[LDA] Y4Zr3O12 (R-3), (0001) facet, film thickness 8.8 Å (remark: doubtful: it includes the strain energy of another functional's geometry): surface energy γ = 1.15 J/m2
[TM] KAt (Fm-3m), (110) facet, film thickness 12.7 Å: surface energy γ = 0.22 J/m2
[HSEsol] Pt2Ni8Ga (C2/m), (001) surface, 10.9 Å film (remark: doubtful: it includes the strain energy of another functional's geometry): surface energy γ = 2.08 J/m2
[r2SCAN+SOC] TlCdSb (Pnma), (010) facet, film thickness 4.9 Å: surface energy γ = 0.35 J/m2
[r²SCAN] YTi6Sn4 (R-3m), (10-11) surface, 9.6 Å film: surface energy γ = 1.64 J/m2
[PET-OMAD-S (machine-learned potential)] TiIrAl2 (I-4m2), (100) surface, 9.7 Å film: surface energy γ = 1.80 J/m2
[r2SCAN+rVV10] Nb4Mo3Ru2 (P-3m1), (10-10) facet, film thickness 7.7 Å (remark: doubtful: it includes the strain energy of another functional's geometry): surface energy γ = 3.16 J/m2
[HISS] Ir4CuGa3 (I4/mmm), (100) surface, 8.5 Å film (remark: doubtful: it includes the strain energy of another functional's geometry): surface energy γ = 2.18 J/m2
[HSE] ZrAu3 (Pmmn), (100) facet, film thickness 4.8 Å (remark: doubtful: it includes the strain energy of another functional's geometry): surface energy γ = 1.13 J/m2
[PET-OMAD-S (machine-learned potential)] LaAu2AgAl2 (P-3m1), (10-10) facet, film thickness 11.5 Å: surface energy γ = 1.29 J/m2
[LDA] Ti3MoPt (Cmcm), (001) facet, film thickness 8.8 Å (remark: doubtful: it includes the strain energy of another functional's geometry): surface energy γ = 2.57 J/m2
[r2SCAN+SOC] CaPd2Sb (Pnma), (110) facet, film thickness 7.8 Å (remark: doubtful: it includes the strain energy of another functional's geometry): surface energy γ = 0.94 J/m2
[r²SCAN] TaCo6Al5 (Cmmm), (010) facet, film thickness 12.2 Å (remark: doubtful): surface energy γ = 2.08 J/m2
[r2SCAN+SOC] BaIr2 (P4332), (001) facet, film thickness 10.0 Å: surface energy γ = 1.40 J/m2
[MACE-MPA-0 (machine-learned potential)] Sr6Pt2Pd (P-31m), (11-20) surface, 11.0 Å film: surface energy γ = 0.44 J/m2
[WC] RbLi2F3 (I4/mmm), (100) facet, film thickness 3.8 Å: surface energy γ = 0.44 J/m2
[PET-MAD-S 1.6 (machine-learned potential)] Cd4ZnS3Se2 (Cm), (010) facet, film thickness 4.1 Å: surface energy γ = 0.34 J/m2
[WC] Ta2Al (I4/mcm), (101) facet, film thickness 17.8 Å (remark: doubtful: it includes the strain energy of another functional's geometry): surface energy γ = 2.64 J/m2
[HSE] PtNi2Si4 (R-3m), (11-20) facet, film thickness 3.7 Å (remark: doubtful: it includes the strain energy of another functional's geometry): surface energy γ = 1.54 J/m2
[PET-OMAD-S (machine-learned potential)] Ag2GeSSe2 (Cmc21), (010) surface, 10.7 Å film: surface energy γ = 0.22 J/m2
[HSE] BaAu2GaSi (P4/nmm), (100) surface, 6.8 Å film (remark: doubtful: it includes the strain energy of another functional's geometry): surface energy γ = 0.73 J/m2
[HISS] La3RhNi2Sn3 (P-62m), (10-10) facet, film thickness 6.4 Å (remark: doubtful: it includes the strain energy of another functional's geometry): surface energy γ = 1.18 J/m2
[HSE] IrAuSn4 (P4/mmm), (101) surface, 15.0 Å film (remark: doubtful: it includes the strain energy of another functional's geometry): surface energy γ = 0.56 J/m2
[r2SCAN+SOC] Pd3AgCu2 (P-3m1), (10-10) surface, 7.1 Å film (remark: doubtful: it includes the strain energy of another functional's geometry): surface energy γ = 1.64 J/m2